DFT results

Compound; Symmetry; Case; Theory; Result
HfV₃P₂; I4mm; (110) plane strained biaxially by -1.5%; HISS; "DOS within ~0.2 eV of EF 0.398 states/eV per atom; strain energy 10.54 meV/atom; average in-plane normal stress (+ tensile, − compressive) -8.551 GPa"
VReS₃Te; P3m1; -; rVV10; "DOS within ~0.2 eV of EF 0.875 states/eV per atom; Hill shear modulus 30.29 GPa; aggregate Young's modulus Y (VRH) 77.17 GPa; C11 148.6 GPa; C12 30.77 GPa; C13 28.23 GPa"